NiSi (Pnma, orthorhombic), substitutional Ga impurity at the Ni site / GGA-PBEsol (remark: not checked against measurements) / formation energy relative to that of Ga's most stable site (extreme Ni-rich limit, where a native defect costs no energy): 3.79 eV / formation energy relative to that of Ga's most stable site (extreme Si-rich limit, where a native defect costs no energy): 0.00 eV / formation energy relative to that of Ga's most stable site (chemical potentials midway between their two extremes): 1.73 eV
RuAl (Pm-3m, cubic), substitutional Ga impurity at the Ru site / r²SCAN (remark: not checked against measurements) / formation energy relative to that of Ga's most stable site (extreme Ru-rich limit, where a native defect costs no energy): 1.50 eV / formation energy relative to that of Ga's most stable site (extreme Al-rich limit, where a native defect costs no energy): 0.00 eV / formation energy relative to that of Ga's most stable site (chemical potentials midway between their two extremes): 0.55 eV
NiAl (Pm-3m, cubic), substitutional Ga impurity at the Ni site / RPBE (remark: not checked against measurements) / formation energy relative to that of Ga's most stable site (extreme Ni-rich limit, where a native defect costs no energy): 2.16 eV / formation energy relative to that of Ga's most stable site (extreme Al-rich limit, where a native defect costs no energy): 0.35 eV / formation energy relative to that of Ga's most stable site (chemical potentials midway between their two extremes): 1.26 eV
CuAl<sub>2</sub> (I4/mcm, tetragonal), substitutional Ga impurity at the Cu site / RPBE (remark: not checked against measurements) / formation energy relative to that of Ga's most stable site (extreme Cu-rich limit, where a native defect costs no energy): 0.99 eV / formation energy relative to that of Ga's most stable site (extreme Al-rich limit, where a native defect costs no energy): 0.00 eV / formation energy relative to that of Ga's most stable site (chemical potentials midway between their two extremes): 0.43 eV
CoSi (P2<sub>1</sub>3, cubic), substitutional Ga impurity at the Si site / GGA-PBEsol (remark: not checked against measurements) / formation energy relative to that of Ga's most stable site (extreme Co-rich limit, where a native defect costs no energy): 0.00 eV / formation energy relative to that of Ga's most stable site (extreme Si-rich limit, where a native defect costs no energy): 0.00 eV / formation energy relative to that of Ga's most stable site (chemical potentials midway between their two extremes): 0.00 eV
Al3Sc (Pm-3m), Ga on Sc's site / RPBE (remark: not checked against measurements) / formation energy relative to that of Ga's most stable site (extreme Al-rich limit, where a native defect costs no energy): 0.20 eV / formation energy relative to that of Ga's most stable site (extreme Sc-rich limit, where a native defect costs no energy): 3.17 eV / formation energy relative to that of Ga's most stable site (chemical potentials midway between their two extremes): 1.69 eV